Crystal; Space group; Case; Theory; Remark; Result
wurtzite Al0.67Sc0.33N with Ca on 4.17% of the cation sites and O on 4.17% of the anion sites; -; stress-free, one quasi-random Al30Sc16Ca2N46O2 cell, single domain; HSE06; not checked against measurements; "C11 298 GPa; C12 152 GPa; C13 131 GPa; C33 180 GPa; C44 105 GPa"
sinoite (disilicon dinitride oxide); -; Ca_Si center; HSE06; this charge state isn't settled; "dNN(Ca–O) at q = +4 2.26 Å; displacement of Ca from the lattice site in charge state +4 2.90 Å; dNN(Ca–O) at q = +2 2.07 Å; displacement of Ca from the lattice site in charge state +2 3.02 Å; dNN(Ca–O) at q = 0 2.06 Å; displacement of Ca from the lattice site in charge state 0 1.98 Å"
monoclinic hafnia; P2_1/c, no. 14; Nb_Hf center, net spin moment: 1 μB for charge 0, 2 μB for charge -1; HSE06; -; "mass-weighted atomic displacement between the relaxed 0 and -1 charge states 1.49 amu^½ Å; max. atomic displacement, 0/-1 0.11 Å"
Zr in place of one Sc atom 2.6 Å below the Al/Sc-terminated Al3Sc(111) surface; -; -; rev-vdW-DF2; this method missed its lab check on pure metals; "formation energy of substitutional Zr on the Sc site (referenced to the elemental solids) -0.18 eV; ΔE_seg (this site minus the equivalent site at 4.9 Å depth) -0.02 eV"
amorphous SiO2 after drying, with 1.4 free OH/nm² and exposed, strained Si centers; -; "C atom (in C2H6Ga; bonded to 3 H and Ga; one of 2 alike) of reacted GaMe3 (split into C2H6Ga (on O) and CH3 (on Si)), at a coverage of 0.69/nm²"; r2SCAN on r2SCAN+rVV10 geometries; "one small patch, and a learned potential made the glass; the surface is metastable, as it has a lower form; other products may be lower"; "Bader effective charge of carbon in the ground state -0.40 e; Bader charge on C in the core-hole state, including the charge of the hole -1.23 e; Bader electrons gained by the adsorbate upon core-hole creation (overestimates the charge transfer) 0.11; peak-to-peak variation of the initial-state carbon 1s shift among like atoms 0.14 eV"
w-Al0.500Sc0.250Ga0.250N with a 180° domain wall on (11-20); -; {11-20} inversion domain boundary, 240 sites, one random draw of the alloy disorder; LDA on r2SCAN+rVV10 geometries; not checked against measurements; "domain wall energy density 225 mJ/m²; average barrier to domain-wall displacement by one step with the wall constrained to stay planar 202 mJ/m²"
gaseous butanethiol (BuSH); -; C atom (bonded to 2 H, C and S), isolated molecule; r2SCAN ΔSCF on r2SCAN+rVV10 geometries; -; "C 1s XPS binding energy on the vacuum scale with single-line experimental calibration 291.28 eV; C 1s binding energy shift relative to C bonded to 4 H in gas-phase CH4 0.44 eV; initial-state term of ΔEB(C 1s) relative to C attached to 4 H in CH4 gas 1.48 eV; final-state term of ΔBE(C 1s) vs. gas-phase CH4 (reference C bonded to 4 H) -1.04 eV"
H2F3⁻-mediated Si–N bond breaking in the Si(NHSiH3)2F-NHSiH3 cluster model of silicon nitride in water; -; 3 additional explicit water molecules, 1 M etchant, associative mechanism; r2SCAN-D4/SMD//B3LYP-D4; "this method missed its lab check; the change with temperature is unreliable; ωB97M-V's Si-N barriers are far below those from measured etch rates"; log10 k (Eyring, per bond, k in s⁻¹, 80 °C, 1 M etchant) 6.2
CH3 adsorbed on the Al/Co-terminated CoAl(110) surface; -; -; RPBE//rev-vdW-DF2; the same calculation in rev-vdW-DF2 missed its lab check on binding energies; "harmonic free energy of adsorption at 10 Pa and 200 °C -0.47 eV; harmonic free energy of adsorption at 10 Pa and 300 °C -0.22 eV; harmonic free energy of adsorption at 10 Pa and 400 °C 0.02 eV"
bare germanium (001) wafer surface, 2×1 reconstructed; -; "reaction GeH4(g) → GeH3* + H* (dissociative adsorption; GeH3 goes to the Sn atom and H to the Ge atom) at neighbouring atoms of two dimers in one row (bare Ge and bare Sn), 2.56 nm² surface cell"; transition-state theory on r2SCAN+rVV10; this method missed its lab check on barriers; "log10 r (r in s⁻¹ per free site), from the gas phase at 1 Torr and 300 °C -0.2; log10 r (r in s⁻¹ per free site), from the gas phase at 1 Torr and 400 °C 0.3; log10 r (r in s⁻¹ per free site), from the gas phase at 1 Torr and 500 °C 0.6; base-10 logarithm of the rate constant (s⁻¹) at 300 °C, with the adsorbed state as the initial state 6.2; base-10 logarithm of the rate constant (s⁻¹) at 400 °C, with the adsorbed state as the initial state 7.1; base-10 logarithm of the rate constant (s⁻¹) at 500 °C, with the adsorbed state as the initial state 7.8"
Cl on the Ni site at the (101) twin boundary in MnP-type NiSi; -; GB solute coverage = 0.99 atoms nm⁻²; RPBE; "not checked against measurements; a lower structure may exist"; most-stable-site segregation energy, bulk NiSi same-site reference, negative when bound -2.42 eV
wurtzite-type GaN with calcium substituted on 8.33% and titanium on 8.33% of the cation sites; -; stress-free, Ga40Ca4Ti4N48 SQS supercell, one configuration; r2SCAN+rVV10; -; "ECN(N) 3.8; mean bond distance of N to its bonded neighbours 1.954 Å"
InGaZnO4 (amorphous, quench rate = 270 K/ps); -; "O atom (neighbours Zn at 1.91 Å (which has 5 O), Zn at 2.03 Å (3 O), In at 2.09 Å (5 O), Zn at 2.36 Å (5 O); 2.6 Å from the defect) at interstitial H (charge -1; as H on metal; nearest metals Zn at 1.6 Å, In at 1.8 Å, Zn at 3.0 Å, Ga at 3.2 Å and In at 3.3 Å)"; HSE06 on r2SCAN geometries; "such values missed their lab check; a learned potential made the glass; usually not the lowest form at this charge; includes a lasting rearrangement of the glass"; "¹⁷O quadrupole coupling constant (C_Q) 3.98 MHz; EFG tensor asymmetry 0.53"
interstitial O2 in amorphous In-Ga-O (In:Ga = 3:1); -; void-adjacent site where it sits as triplet O2 in charge state 0, neither O bonded to a metal, EF at the CBM, relative to O2 gas; HSE06; "a learned potential made the glass; not checked against measurements, and a related check on crystals missed; without dispersion; one site in one model"; "defect formation energy E^f[X^q] for q = 0 1.33 eV; defect formation energy E^f[X^q] for q = -1 1.19 eV; defect formation energy E^f[X^q] for q = -2 0.78 eV"
fluorinated monoclinic ZrO2(-111), with 18.0 F per nm²; -; etch step *ZrF5 + HCl(g) → *ZrF5-Cl + H (on 1 O) (HCl splitting its H-Cl bond), 1.33 nm² surface cell; HSE06-D3(BJ)//r2SCAN+rVV10; "not checked against measurements; a lower path may exist; a surface atom is also pulled from its site; the surface is metastable, as it has a lower form"; "intrinsic activation barrier (referenced to the adsorbed reactants) 1.60 eV; ETS (relative to separated reactants) 1.22 eV; Ea,overall (largest value of later-state energy minus earlier-state energy) 1.60 eV"
WSi2; I4/mmm; (101) surface, outer planes as cut: W/Si/Si/W at depths of 0.0/1.0/2.0/3.0 Å, axes: 3.2 × 3.2 × 7.9 Å; rev-vdW-DF2; not checked against measurements; "specific surface energy (at mid-range chemical potentials) 4.16 J/m2; specific surface energy (Si-poor limit) 3.90 J/m2; specific surface energy (Si-rich limit) 4.42 J/m2"
otherwise clean Si(001)-2×1; -; band of the bend of SnH bonded to three Si (2 modes per cell) at the reacting site before the step Cl* + H* → HCl(g) (at neighbouring atoms of two dimers in one row (Si-Cl and Sn-H)), 2.4 nm² cell; rev-vdW-DF2; -; intensity-weighted ⟨ν̃_harm⟩ 433 cm⁻¹
iodine–osmium neutral-atom pair in isolation; -; lowest-energy electronic solution found, head-on encounter, energy as ECM; scalar-relativistic PBE0; not checked against measurements; "r_min at 300 eV 1.015 Å; r_min at 1000 eV 0.760 Å; r_min at 3000 eV 0.560 Å"
amorphous Al2O3 with a surface OH density of 7.2 nm⁻²; -; intact adsorbed TiF4, at a coverage of 0.90/nm²; r2SCAN on r2SCAN+rVV10 geometries; "one small patch, and a learned potential made the glass; the surface is metastable, as it has a lower form; partly dissociated, with a bond stretched by over 18%; a bond of the surface opens"; E_vac(with adsorbate) − E_vac(without adsorbate) 0.92 eV
the aqueous cleavage of the Si-N bond of Si(NHSiH3)(NH2)2-NH2 (a cluster model of silicon nitride) by F⁻; -; 3 further explicit waters, etchant at 1 mol/L, associative path; ωB97M-V/SMD//B3LYP-D4; this method missed its lab check; "Gibbs energy change ΔG for forming the prereaction complex from the separated reactants at 25 °C 25.7 kJ mol⁻¹; relative Gibbs energy of TS1 (Si-F formation, 25 °C, separated reactants taken as zero) 69.9 kJ mol⁻¹; Gibbs free energy at 25 °C of adduct intermediate Int1 referenced to the infinitely separated reactants 44.2 kJ mol⁻¹; Gibbs energy ΔG of transition state 2 (transfer of hydrogen) relative to the infinitely separated reactants at 25 °C 50.4 kJ mol⁻¹; relative Gibbs energy of the adduct INT2 (25 °C, separated reactants as zero) 36.1 kJ mol⁻¹; Gibbs free energy change from the isolated reactants to transition state 3 (silicon–nitrogen bond scission) at 25 °C 55.5 kJ mol⁻¹"
amorphous 1:2:1 indium-gallium-zinc oxide; -; "O atom (bonded to 1 Ga and 2 Zn; 3.92 Å from the defect) at an O vacancy (charge +2; the missing O was bonded to 2 Ga and 1 Zn; nearest metals Zn at 2.2 Å, Ga at 2.3 Å, Ga at 2.3 Å, Ga at 3.0 Å and Ga at 3.2 Å)"; r²SCAN; "not checked against measurements; a learned potential made the glass; without the cell's charged background, about 0.2 eV higher per unit of positive charge; with the core hole its sign may differ"; "O 1s binding energy shift in the initial-state approximation, relative to the O mean in the pristine film -0.23 eV; O 1s BE shift (initial state only, same atom, defective minus pristine) 0.14 eV"
Hf(NMe2)4 adsorbed on bare RuO2(110); -; coverage 0.85 per nm², reacted: its Hf on 3 O and 1 Ru, 2 of its N on 1 Ru, rearranged, and in the adsorbate 1 N-N bond formed; rev-vdW-DF2; "the same calculation in r2SCAN+rVV10 missed its lab check; other products may be lower"; reaction energy for chemisorption from the gas, with reaction at the surface (negative = exothermic) -4.48 eV
aqueous Si-Ge oxidation by CH3CO3H (SiGe cluster model: SiH(SiH3)2-GeH3); -; oxidation by a one-step mechanism, 1 mol dm⁻³ etchant, 3 explicit water molecules added; LC-ωPBE-D3(BJ)/SMD//B3LYP-D4; "this method missed its lab check; the change with temperature is unreliable; ωB97M-V's barriers for Ge and SiGe are far above those from measured etch rates"; log10 k (Eyring, per bond, k in s⁻¹, 80 °C, 1 M etchant) -10.3
H atom transfer from adsorbed SiH3CH3 to the Si-terminated NbSi2(10-12) surface, leaving SiH2CH3*; -; -; harmonic transition-state theory on optB88-vdW//rev-vdW-DF2; the same calculation in rev-vdW-DF2 missed its lab check on barriers; "lg(k_fwd/s⁻¹) at 200 °C 12.9; lg(k_fwd/s⁻¹) at 300 °C 13.0; lg(k_fwd/s⁻¹) at 400 °C 13.0; log10 of the reverse reaction rate per site in s⁻¹ at unit coverages and 300 °C 7.7; log₁₀ of the surface reaction probability per collision from the gas phase at 300 °C 0.0"